Calculated properties

the gas-phase dissociative electron attachment e⁻ + Zn(NH2)2 → Zn(NH2)⁻ + NH2 by CCSD(T)//ωB97X-D3(BJ) (remark: not checked against measurements) => thermochemical threshold E<sub>th</sub>(0 K) 2.53 eV
Zr5InPb3 [P63/mcm], r2SCAN structure by HSE06 hybrid DFT => Sharvin conductance per unit area through the (0001) plane 0.393 ×10¹⁵ S/m², Sharvin conductance per unit area through the (10-10) plane 0.214 ×10¹⁵ S/m², Sharvin conductance per unit area through the (11-20) plane 0.217 ×10¹⁵ S/m², Sharvin conductance per unit area through the (10-11) plane 0.352 ×10¹⁵ S/m²
reduced-density amorphous InGaZnO<sub>4</sub> (ρ = 5.53 g cm⁻³), H atom (neighbours In at 1.69 Å (which has 3 O); nearest O at 2.50 and 2.67 Å) at an O vacancy holding one H (charge -1; as H on metal; the missing O was bonded to 2 In and 1 Zn; nearest metals Zn at 1.7 Å, In at 1.7 Å, In at 2.3 Å, Zn at 3.2 Å and In at 3.3 Å) by HSE06 on r2SCAN geometries (remark: such values missed their lab check, which had only other elements; a learned potential made the glass; metals trap two of the electrons, and in HSE06 such forms are almost never as stable as charge +1) => nuclear quadrupole coupling constant C_Q of ²H 0.069 MHz, electric-field-gradient (EFG) asymmetry η 0.04
AlB2-type VB2 [P6/mmm], r2SCAN structure by LAK + Boltzmann transport with a constant mean free path (remark: the same calculation in r2SCAN missed its lab check) => 295 K Hall concentration (unsigned, from the mean Hall coefficient) 25.2 ×10²² cm⁻³, Hall mobility at 295 K divided by the mean free path in nm 0.345 cm²/(V s)
O vacancy near the a-Al<sub>2</sub>O<sub>3</sub>/c-In<sub>2</sub>O<sub>3</sub>(001) (bixbyite) interface, 5.2 Å into the amorphous Al2O3 from interface 1, total charge +2, reaction: H in the O vacancy + H on a nearby anion → the vacancy + H2 by r2SCAN + transition-state theory with a kT/h prefactor (remark: one path at one site in one model; not checked against measurements) => lg(k<sub>f</sub>/s⁻¹), ZPE-corrected, at 125 °C 6.6, lg(k<sub>f</sub>/s⁻¹), ZPE-corrected, at 400 °C 9.4, base-10 logarithm of the reverse rate constant (s⁻¹) including zero-point energy at 125 °C 9.6, base-10 logarithm of the reverse rate constant (s⁻¹) including zero-point energy at 400 °C 11.2
monoclinic hafnia, C in an interstitial position (C<sub>i</sub>), net spin 0 μB at charge +2 and 1 μB at charge +1 by HSE06 hybrid DFT (remark: such energies were too low in their lab check) => vertical PL energy, conduction band electron captured by the defect at q = +2 0.79 eV, vertical defect-to-conduction-band transition energy, initial charge +1 3.82 eV
reaction Ru(EtCp)(dmpd)* → Ru(dmpd)* + (EtCp)* on Ru(10-15), dmpd: 2,4-dimethylpentadienyl by harmonic transition-state theory on r2SCAN+rVV10//rev-vdW-DF2 (remark: the same calculation in rev-vdW-DF2 missed its lab check on barriers; DFT didn't follow the whole path; an earlier saddle may be higher) => base-10 logarithm of the forward reaction rate constant in s⁻¹ at 200 °C 12.9, base-10 logarithm of the forward reaction rate constant in s⁻¹ at 300 °C 12.9, base-10 logarithm of the forward reaction rate constant in s⁻¹ at 400 °C 12.9, lg(k<sub>rev</sub>/s⁻¹) at 300 °C, site-normalised, unit coverages -4.0, log10 of the reactive uptake coefficient per gas-surface collision at T = 300 °C 0.0
the reaction TiCl* + H* → Ti* + HCl* on N/Ti-terminated TiN(100) by harmonic transition-state theory on r2SCAN+rVV10//rev-vdW-DF2 (remark: the same calculation in rev-vdW-DF2 missed its lab check on barriers; the saddle is only one stage's, and another may be higher; freeing the products takes more than this barrier; DFT didn't follow the whole path; a reactant or product has no intact minimum) => 200 °C forward rate constant per site at unit coverages, log10(k/s⁻¹) -10.1, 300 °C forward rate constant per site at unit coverages, log10(k/s⁻¹) -5.9, 400 °C forward rate constant per site at unit coverages, log10(k/s⁻¹) -2.9
reaction 5 MoI4(g) + 38/3 SiH3Cl(g) → Mo5Si3(s) + 20/3 SiClI3(g) + 3 SiCl2(g) + 19 H2(g) by ωB97M-V with measured sublimation enthalpies and rev-vdW-DF2's formation energy of the solid (remark: this method missed its lab check) => reaction enthalpy ΔH at T = 298 K -13.66 eV
α-quartz SiO2 [P3221], interstitial Ag, charge +2, spin 1/2, about C2 symmetry, nucleus: Si with 4 O at 1.58 to 1.69 Å, 2.89 Å from the atom with the most spin, mean of 2 alike by DD-PBE0 on HSE06 geometries => spin density integrated over the atom's Voronoi cell -0.001 electrons
the gas-phase dissociative ionization e⁻ + AlMe(OH) → Al(OH)⁺ + CH3 + 2 e⁻ by CCSD(T)//ωB97X-D3(BJ) (remark: not checked against measurements) => thermochemical threshold E<sub>th</sub>(0 K) 10.33 eV
bare W(110) slab, reaction [C2H3O2]* + MoCl5 → Cl* + [C2H3O2]MoCl4* at a full inhibitor layer of acetic acid (bound by AcOH → C2H3O2* + ½ H2; 7.4 per nm²), 1.48 nm² cell by rev-vdW-DF2//r2SCAN+rVV10 (remark: not checked against measurements) => E<sub>TS</sub> − E(separated reactants) 1.53 eV, reaction energy before product desorption, relative to the separated reactants -0.28 eV